Simulation summary

* Al$_2$As$_6$BGa$_3$ [P3m1]: CAM-B3LYP theoretical smallest direct gap 3.334 eV
* ordered Cs$_{0.2}$K$_{0.8}$H [C2/m], -1% (001) biaxial strain: GW (G0W0@PBEsol) theoretical smallest direct gap 5.090 eV
* AtLa$_3$O$_4$ [P4/mmm]: DFT (LDA) theoretical smallest direct gap 2.707 eV
* BeZn5SSe5 [Pm]: DFT-r2SCAN theoretical smallest direct gap 2.192 eV
* AsMg$_2$Sb$_3$Sr$_4$ [Cm]: PBEsol+D3 theoretical smallest direct gap 0.953 eV
* AsCsSr [P4/nmm]: DFT-PBEsol theoretical smallest direct gap 1.122 eV
* Cd$_2$Cs$_2$Po$_2$S [C2/m], +1% [001] uniaxial strain: DFT (LDA) theoretical smallest direct gap 0.953 eV
* HfLaNbO$_6$ [P$\bar{3}$1c], +1% (0001) biaxial strain: HSE12+SOC theoretical smallest direct gap 5.821 eV
* Al$_2$GaInN$_4$ [P$\bar{4}$2m], +2% equibiaxial strain in (001), other strain components zero: DFT-HSE06 theoretical smallest direct gap 2.890 eV
* MgO$_8$P$_2$Sn [C2/m], -1.5% equibiaxial strain in (100), other strain components zero: DD-RSH-CAM theoretical smallest direct gap 7.590 eV
* Ga$_2$S$_2$Se [Cc], -3% equibiaxial strain in (001), other strain components zero: mTASK theoretical smallest direct gap 3.360 eV
* AlGaSb2O8 [P2], -0.5% biaxial strain in the (001) plane: DFT-HSE06 theoretical smallest direct gap 3.774 eV